DFT results

[DFT (r2SCAN)] triclinic intermetallic Ni₆Pt₅ (space group P1, no. 1): formation energy = -0.1 eV/atom
[r2SCAN+U] CaCu2V2O8 (space group P-1): formation energy = -2.1 eV/atom
[DFT (r2SCAN)] K2HgSnSe4 (space group I-42m): formation energy = -0.9 eV/atom
[DFT (r2SCAN)] rhombohedral NaSbTe₂ (space group R3̄m, no. 166): formation energy = -0.5 eV/atom
[r2SCAN+rVV10] tetragonal erbium lead hydride ErPbH (space group P4/nmm, no. 129): formation energy = -0.5 eV/atom
[DFT (r2SCAN)] Tl2O3 (space group R-3c): formation energy = -0.8 eV/atom [lab value: Tl2O3 (Ia-3): formation enthalpy -390.6 kJ/mol (298 K)]
[DFT (r2SCAN)] åkermanite (dicalcium magnesium disilicate): formation energy = -3.2 eV/atom [lab value: formation enthalpy -3876.9 kJ/mol, or -3.3484 eV/atom (298 K)]
[DFT (r2SCAN)] monoclinic intermetallic RhPt₅ (space group C2/m, no. 12): formation energy = 0.0 eV/atom
[DFT (r2SCAN)] Mg2ZnSeS2 (space group Cmc21): formation energy = -1.4 eV/atom
[r2SCAN+U+rVV10] orthorhombic trisodium orthovanadate (space group Pmn2₁, no. 31), treated as non-magnetic: formation energy = -2.3 eV/atom [lab value: Na3VO4 (cubic): formation enthalpy -1841.4 kJ/mol (298 K)]
[DFT (r2SCAN)] Ca(SCN)2 (space group C2/c): formation energy = -0.5 eV/atom
[DFT (r2SCAN)] monoclinic CaRbPS₄ (space group P2₁/m, no. 11): formation energy = -1.3 eV/atom
[r2SCAN+U] pseudobrookite magnesium dititanate: formation energy = -3.3 eV/atom [lab value: formation enthalpy -2508.1 kJ/mol (298 K)]
[DFT (r2SCAN)] orthorhombic SrTeS₃ (space group Pna2₁, no. 33): formation energy = -1.0 eV/atom
[DFT (r2SCAN)] orthorhombic lutetium manganese silicide LuMnSi (space group Pnma, no. 62): formation energy = -0.7 eV/atom
[DFT (r2SCAN)] Li4Sn3O8 (space group R-3m): formation energy = -2.0 eV/atom
[DFT (r2SCAN)] triclinic GaAsO₄·H₂O (space group P1̄, no. 2): formation energy = -1.4 eV/atom
[hybrid DFT (HSE06)] monoclinic zinc beryllium telluride ZnBe₂Te₃ (space group Cc, no. 9): formation energy = -0.5 eV/atom
[DFT (r2SCAN)] tetragonal barium titanium oxide Ba₃Ti₂O₇ (space group I4/mmm, no. 139): formation energy = -3.3 eV/atom
[DFT (r2SCAN)] Fe3Ni13 (space group P4/mmm): formation energy = -0.1 eV/atom
[DFT (r2SCAN)] orthorhombic calcium oxide CaO₃ (space group Aea2, no. 41): formation energy = -1.5 eV/atom
[r2SCAN+U] monoclinic vanadium fluoride V₂F₇ (space group C2/c, no. 15): formation energy = -3.1 eV/atom
[r2SCAN+U] triclinic bismuth iron gallium oxide Bi₂FeGaO₆ (space group P1, no. 1): formation energy = -1.6 eV/atom
[DFT (r2SCAN)] NdPtIn (space group P-62m): formation energy = -1.1 eV/atom
[DFT (PBEsol)] La3Te4 (space group I-43d): formation energy = -1.6 eV/atom
[DFT (r2SCAN)] monoclinic nickel cobalt sulfide NiCoS₄ (space group P2₁/c, no. 14): formation energy = -0.4 eV/atom
[DFT (r2SCAN)] orthorhombic potassium aluminum antimonide K₃AlSb₂ (space group Ibam, no. 72): formation energy = -0.6 eV/atom
[r2SCANh] cubic magnesium monoxide (space group Fm3̄m, no. 225): formation energy = -3.0 eV/atom [lab value: formation enthalpy -601.7 kJ/mol (NaCl type, 298 K)]
[DFT (r2SCAN)] Ag2CdSiTe3Se (space group P1): formation energy = -0.3 eV/atom
[DFT (r2SCAN)] CaY3Rh8 (space group R3m): formation energy = -0.7 eV/atom
[DFT (r2SCAN)] hexagonal hafnium osmium germanide HfOsGe (space group P6̄2m, no. 189): formation energy = -0.7 eV/atom
[r2SCAN+rVV10] Rb2CrF5 (space group Pnma): formation energy = -3.2 eV/atom